Crystal & Symmetry & Theory & Average on-site force constant of Hf [N/m] & Average on-site force constant of Zr [N/m] & Average on-site force constant of Ni [N/m] & Average on-site force constant of Sb [N/m] \\
\hline
Hf2ZrNi4Sb4 & I-42m & r2SCAN & 202 & 200 & 148 & 172 \\